DFT results

Formula  Space group  Theory  Result
Ga4OSe5  P3m1  r²SCAN  ρ_calc 4.82 g/cm³; decomposition energy (negative if stable) 94 meV atom⁻¹; atomisation energy per atom 3.52 eV per atom
Na3CaAg8  R3m  r²SCAN  ΔEf -0.13 eV per atom
CaGa2As2  R-3m  r2SCAN+rVV10  magnetic moment per atom 0.00 μB per atom
bismuth selenochloride  Pnma  r2SCAN+rVV10  elastic shear modulus 11 GPa; elastic modulus (E) 29 GPa